Within DFT (LDA), Nb3Sb in Pm-3n (-2.4% biaxial strain in the (001) plane) is found to have a strain-induced change in total energy of 26.87 meV/atom and a ⟨σ∥⟩ (tension positive) of -10.57 GPa.

Within DFT-PBEsol, intermetallic TiAg in #129 (cell parameters taken from TiCd) is found to have a mean nearest-neighbor separation of 2.845 Å and a mean distance between the silver site and the 12 closest atoms of 3.003 Å.

Within DFT-PBE, Si3C2 in Cm (+1.6% uniaxial strain along [010], other dimensions held) is found to have a D(E) averaged from about 0.2 eV below to about 0.2 eV above EF of 0.153 states/eV per atom, a strain-induced change in total energy of 2.130 meV/atom and a tension-positive uniaxial stress of 4.018 GPa.

Within MACE-MPA-0 (machine-learned potential), ordered Mg0.5Cd0.25Zn0.25O in #123 ((110) in-plane biaxial strain of +2%) (remark: without LO-TO splitting) is found to have a maximum zone-center phonon frequency (no LO-TO splitting) of 519 cm⁻¹.

Within PBE+D3(BJ), WSnS4 (tungsten tin sulfide) in #51 (uniaxial strain ∥ [010]: +1%) (remark: doubtful) is found to have a D(E) averaged from about 0.4 eV below to about 0.4 eV above EF of 0.306 states/eV per atom.

Within DFT-PBE, intermetallic FeNi2ZnAl2 in #6 (uniaxial strain ∥ [001]: +2%) is found to have a distance from aluminum to the furthest atom in its first coordination sphere of 2.983 Å and an average transverse strain of -0.567 %.

CoNiGe2 (cobalt nickel germanide) in #31 was studied in r2SCAN+rVV10, where its D(E) averaged from about 0.2 eV below to about 0.2 eV above EF equals 0.321 states/eV per atom.

Within DFT-PBE, TaC in P3m1 is found to have a D(E) averaged from about 0.2 eV below to about 0.2 eV above EF of 0.731 states/eV per atom.

Within hybrid DFT (HSE06), Ge6SiO8 in #186 is found to have a calculated min. direct gap of 3.645 eV.

Within r2SCAN+rVV10, PdIn3 in Immm is found to have a D(E) averaged from about 0.2 eV below to about 0.2 eV above EF of 0.373 states/eV per atom.

Within PBE+D3, CsPbHBr2 in #123 is found to have a formation energy per atom of -1.17 eV atom⁻¹.

intermetallic AuNi3Sn4 in #51 (cell parameters taken from AuCu3Sn4) was studied in r2SCAN+rVV10, where its D(E) averaged from about 0.4 eV below to about 0.4 eV above EF equals 0.506 states/eV per atom.

Within DFT (LDA), Sr2ZrNbO6 in P4/mmm is found to have a cell volume per atom of 13.2 Å³ per atom.

Y2Mn2O3S3 in P-4m2 was studied in DFT-PBE, where its D(E) averaged from about 0.2 eV below to about 0.2 eV above EF equals 0.422 states/eV per atom, its spin polarization ratio near the Fermi energy equals -10.58 % and its max. atomic spin moment ms equals 2.817 Bohr magnetons.

ordered Mg0.4Zn0.6O in #8 (under +3% shear between [010] and [001]) was studied in DFT-PBEsol, where its mean nearest-neighbor separation equals 1.970 Å, its shortest bond length from O to its first coordination sphere equals 1.961 Å and its distance from oxygen to the furthest atom in its first coordination sphere equals 1.989 Å.

Within WC, ZrNiAl-type YPdAl is found to have a D(E) averaged from about 0.2 eV below to about 0.2 eV above EF of 0.684 states/eV per atom.